DFT results

Calculations on monoclinic Ga₂AlK₃O₆ [C2/m] with r2SCAN yield a shear modulus (Hill average) of 72.51 GPa, a Young's modulus (Hill average) of 183.4 GPa, a Poisson's ratio (Hill average) of 0.265, a longitudinal speed of sound in a polycrystal of 7.120 km/s and a transverse speed of sound in a polycrystal of 4.028 km/s.

Calculations on rhombohedral PbTl₂GeBr₆ [R3] with SevenNet-l3i5 (machine-learned potential) yield a shear modulus (Hill average) of 2.78 GPa, a Young's modulus (Hill average) of 7.20 GPa, an elastic constant C11 of 11.22 GPa, an elastic constant C12 of 6.37 GPa, an elastic constant C13 of 3.71 GPa and an elastic constant C33 of 6.38 GPa.

Calculations on Sr3Zn4 [Immm] with PET-OMAD-S (machine-learned potential) yield a shear modulus (Hill average) of 12.33 GPa, a Young's modulus (Hill average) of 32.09 GPa, a Poisson's ratio (Hill average) of 0.301, a longitudinal speed of sound in a polycrystal of 3.104 km/s, a transverse speed of sound in a polycrystal of 1.657 km/s and an elastic Debye temperature of 182.2 K.

With PET-OMat-S (machine-learned potential), we obtain for monoclinic PdNi₅B₆ [Cm] a shear modulus (Hill average) of 57.22 GPa, a Young's modulus (Hill average) of 155.5 GPa, a Poisson's ratio (Hill average) of 0.359, a longitudinal speed of sound in a polycrystal of 6.125 km/s, a transverse speed of sound in a polycrystal of 2.874 km/s and an elastic Debye temperature of 458.3 K.

With PBEsol, we obtain for KLi2PO3S [Cm] a shear modulus (Hill average) of 24.15 GPa, a Young's modulus (Hill average) of 58.98 GPa, a Poisson's ratio (Hill average) of 0.221, a longitudinal speed of sound in a polycrystal of 5.265 km/s and a transverse speed of sound in a polycrystal of 3.150 km/s.

With PET-OMAD-S+D3(BJ) (machine-learned potential), we obtain for Li2HfBr6 [P-31m] a shear modulus (Hill average) of 11.97 GPa, a Young's modulus (Hill average) of 29.47 GPa, an elastic constant C11 of 45.82 GPa, an elastic constant C12 of 9.76 GPa, an elastic constant C13 of 5.76 GPa and an elastic constant C33 of 32.92 GPa.

Calculations on Sr2ScPO6 [Fm-3m] with MACE-MPA-0 (machine-learned potential) yield a shear modulus (Hill average) of 106.9 GPa, a Young's modulus (Hill average) of 261.4 GPa, a Poisson's ratio (Hill average) of 0.223, a longitudinal speed of sound in a polycrystal of 7.683 km/s, a transverse speed of sound in a polycrystal of 4.587 km/s and an elastic Debye temperature of 672.6 K.

With PET-OMAD-S (machine-learned potential), we obtain for rhombohedral AuCa₂N [R3m] a shear modulus (Hill average) of 30.72 GPa, a Young's modulus (Hill average) of 78.52 GPa, an elastic constant C11 of 97.61 GPa, an elastic constant C12 of 41.91 GPa, an elastic constant C13 of 35.52 GPa and an elastic constant C33 of 109.8 GPa.